Simulation summary

Crystal & Space group & Case & Method & Remark & Result \\
\hline
3C-SiC & F-43m & interstitial Mo, in the lowest form on its migration path & HSE06 & not checked against measurements & relaxation volume of the defect with charge 0 18.3 Å3 \\
ordered Hf₀.₅Zr₀.₅O₂ & P1̄, #2 & phosphorus-on-oxygen substitution (PO), an ordered alloy, on the 2i site with 1 Hf + 2 Zr + 1 O neighbours at a mean 2.20 Å, with the pure elements as reservoirs & HSE06 & an unsure finite-size correction; not checked against measurements & ΔE_f(q = +7) with the Fermi energy at the VBM -10.68 eV \\
a-Ga-Zn-O (cation ratio Ga:Zn = 1:2) & - & O atom (bonded to 1 Ga and 3 Zn; 3.50 Å from the defect) at an O vacancy (charge 0; the missing O was bonded to 4 Zn; nearest metals Zn at 1.4 Å, Zn at 1.4 Å, Zn at 1.7 Å, Zn at 3.1 Å and Zn at 3.4 Å) & LAK on r²SCAN geometries & such values missed their lab check; a learned potential made the glass & electric quadrupole coupling constant C_Q of the O-17 nucleus -3.14 MHz \\
AlN & - & beryllium-vacancy pair (BeAl–VN), net spin 0 μB at charge +2 and 1 μB at charge +1 & HISS & such values missed their lab check & spectral width of the emission at T = 0 K (e⁻ capture, initial q = +2) 0.57 eV \\
reaction Hf(CH3O)(MeCp)2(CH3)* → Hf(MeCp)2(CH3)* + CH3O* on Hf/N-terminated HfN(100) & - & - & rev-vdW-DF2 & - & Hf–O distance in the transition state, breaking bond 3.51 Å; imaginary frequency of the transition state (magnitude, rigid slab) 97 cm-1; total net Bader charge of the adsorbed species in the TS geometry -0.81 e; ZPE difference between transition state and initial state 0.04 eV \\
AlN:Zn,Si (16.7 and 16.7 cat%, respectively), layered hexagonal structure with the layers fixed flat & - & clamped to the wurtzite phase's (0001) plane at +1% biaxial strain, one quasi-random Al32Zn8Si8N48 cell & r2SCAN & not checked against measurements & total energy difference with respect to the wurtzite-phase film 449.6 meV per formula unit \\
α-Al2O3 & R-3c & Y on Al's site next to Y on Al's site, in its lowest form at each charge & HSE06 & the supercell may bias an open shell's anisotropy; not checked against measurements & Fermi level above E_V at which the stable charge state changes between 0 and -1, for a hydrostatic volume change of -1.5% 7.963 eV; Fermi level above E_V at which the stable charge state changes between 0 and -1, for a hydrostatic volume change of +1.5% 7.799 eV; thermodynamic transition level ε(0/-1) relative to the valence band maximum under -2% biaxial strain in the (001) plane 7.851 eV; (0/-1) charge transition level above the VBM at -1% strain under uniaxial stress along [100], most favorable defect orientation 7.825 eV; (0/-1) charge transition level above the VBM at +1% strain under uniaxial stress along [100], most favorable defect orientation 7.799 eV \\
α-cristobalite SiO2(101) with 4.9 single silanols per nm² & - & Si atom (in C6H18ClGaSbSi2; bonded to 3 C and Sb; one of 2 alike) of the adsorbed product of the step O-GaCl2* + Sb(SiMe3)3 → O-GaCl(Sb(SiMe3)2)* + SiMe3Cl (earlier: GaCl3 monomer binds at O-H and loses Cl as HCl), coverage 0.61 per nm² & r²SCAN ΔSCF on r²SCAN+rVV10 geometries & its lab check passed, but had no case like this; the product may have lower forms; less sure, as electrons probably drifted into a level that the hole pulls down & binding energy E_b of the silicon 2p3/2 level with respect to the vacuum level of the surface without adsorbates (calibrated to one measured line) 105.49 eV; Si 2p3/2 chemical shift referenced to the substrate's own Si 2p3/2 line -3.16 eV; ΔBE_final(Si 2p3/2) vs. substrate peak -1.11 eV \\
CH4 adsorbed on Si(100)-(2×1), with one Br on each dimer atom & - & coverage 0.85 per nm², intact & r²SCAN+rVV10 & not checked against measurements & adsorption energy, defined as E(adsorbate/surface) − E(surface) − E(free adsorbate) -0.13 eV \\
the reaction Al(CH3)2Cl* → Al(CH3)2* + Cl* on Al/Ru-terminated RuAl(110) & - & - & harmonic transition-state theory on optB88-vdW//rev-vdW-DF2 & the same calculation in rev-vdW-DF2 missed its lab check on barriers; it probably has a faster way to split; no saddle, as the path falls straight to the products & log10 k_fwd (s⁻¹) at 200 °C 12.5; log10 k_fwd (s⁻¹) at 300 °C 12.4; log10 k_fwd (s⁻¹) at 400 °C 12.4; log10 of the reverse rate coefficient in s⁻¹ per surface site at 300 °C, for unit coverages of the reacting species 11.9; reactive sticking coefficient at 300 °C (log10) 0.0 \\
amorphous multicomponent oxide with In, Ga and Zn cations in a mole ratio of 3:2:1 & - & O atom (bonded to 2 In and 1 Ga; 2.86 Å from the defect) at an O vacancy holding one H (charge +1; as H on metal; the missing O was bonded to 1 In, 1 Ga and 1 Zn; nearest metals Ga at 1.8 Å, Zn at 1.9 Å, In at 2.3 Å, Ga at 3.2 Å and Ga at 3.5 Å) & HSE06 on r²SCAN geometries & such values missed their lab check; a learned potential made the glass & electric quadrupole coupling constant C_Q of the O-17 nucleus 5.06 MHz \\
cubic Al₂Pt & Fm3̄m, #225 & nickel-on-platinum substitution (NiPt) & RPBE on r²SCAN geometries & not checked against measurements & dissolution energy of Ni with elemental bulk Ni and Pt as reference states 1.41 eV \\
the aqueous oxidation of the Ge-Ge bond of GeH2(GeH3)-GeH3 (a cluster model of germanium) by HO2⁻ & - & no further explicit waters, etchant at 1 mol/L, one-step oxidation & B3LYP-D4/C-PCM & this method missed its lab check; with so few waters the barrier may be far off; ωB97M-V's barriers for Ge and SiGe are far above those from measured etch rates & Gibbs energy change at 25 °C on going from the structure at the foot of the ωB97M-V barrier to the one at its top 82.4 kJ/mol \\
zero-bias MIM junction of FE HfO₂(001) (Pca2_1) with Ru(0001) on both sides & - & 8 cation planes thick, hcp Ru strained to fit the film, abrupt single-domain model, polarization counted from cubic fluorite & TASK on r²SCAN+rVV10 geometries & the same calculation in r2SCAN+rVV10 missed its lab check; the electrode is strained by up to 6.4%; includes any change in the interface's bonding & change in electron Schottky barrier height on polarization reversal (P away from minus toward the electrode) -0.56 eV \\
amorphous In-Ga oxide (In:Ga = 3:1) & - & In atom (bonded to 5 O; 3.99 Å from the defect) at an O vacancy (charge +2; the missing O was bonded to 3 In; nearest metals In at 2.5 Å, In at 2.6 Å, In at 2.9 Å, Ga at 3.1 Å and In at 3.2 Å) & r2SCAN & not checked against measurements; a learned potential made the glass; includes a lasting rearrangement of the glass; without the cell's charged background, about 0.2 eV higher per unit of positive charge; with the core hole its sign may differ & In 1s BE shift (initial state only) vs. mean In BE of the defect-free film 0.21 eV; In 1s BE shift (initial state only, same atom, defective minus pristine) 0.01 eV \\
aminated (001)-oriented monoclinic HfO₂ with surface densities of 3.8 nm⁻² for bridging NH₂ and 3.8 nm⁻² for bridging OH & - & Mo atom (in ClMoO2; bonded to 2 O and Cl, and to N and O of the surface) of the adsorbed product of the step N-H* + MoO2Cl2 → N-MoO2Cl* + HCl, coverage 0.95 per nm² & r²SCAN ΔSCF on r²SCAN+rVV10 geometries & its lab check passed, but had no case like this; the surface is metastable, as it has a lower form; its calibration, in a metal, may not carry over; the product may have lower forms; less sure, as electrons probably drifted into a level that the hole pulls down; functionals disagree widely; less sure for a transition metal in a compound & binding energy E_b of the molybdenum 3d5/2 level with respect to the vacuum level of the surface without adsorbates (calibrated to one measured line) 236.48 eV \\